{"formula": "rhombohedral Bi2 Ir1 Li1 O6", "sg": "R3, #146", "xc": "optB86b-vdW", "electronic DOS in a window of about ±0.2 eV centered on the Fermi energy [states/eV per atom]": 0.452}